DFT results

r2SCAN gives Ca3PClI2 in P4/mmm a formation enthalpy of -1.9 eV per atom. r2SCAN+D3(BJ) predicts that Mo2TaS6 in Cm has a formation enthalpy of -1.1 eV per atom. r2SCAN+D3(BJ)-ATM gives CdZn3Zr8O2 in P1 (remark: doubtful: it includes the strain energy of another functional's geometry) a formation enthalpy of -1.0 eV per atom. PET-OMat-S (machine-learned potential) gives Zn2Ni5As in I4/mmm a formation enthalpy of -0.2 eV per atom. MACE-MPA-0 (machine-learned potential) gives PbSnSb2O4Cl2 in Amm2 a formation enthalpy of -1.4 eV per atom. r2SCAN+D3(BJ)+SOC predicts that InHg2AgS4 in Cm (remark: doubtful: it includes the strain energy of another functional's geometry) has a formation enthalpy of -0.4 eV per atom. r2SCAN+D4 gives AlGa2InO6 in R-3 a formation enthalpy of -2.3 eV per atom. LDA predicts that a 2D sheet of MoWTaSe6 in Cm (layer number N = 1) (remark: doubtful: it includes the strain energy of another functional's geometry) has a formation enthalpy of -0.6 eV per atom. PET-OMAD-S (machine-learned potential) predicts that Mg3Y2Sc in P4/mmm has a formation enthalpy of -0.1 eV per atom. HSE06 gives VCoO4 in C2/m a formation enthalpy of -1.9 eV per atom. r2SCAN-L gives NbCu2 in I4/mmm (remark: doubtful: it includes the strain energy of another functional's geometry) a formation enthalpy of 0.1 eV per atom. PBEsol predicts that Zr3Hf3GeSi2 in P-62m has a formation enthalpy of -0.7 eV per atom.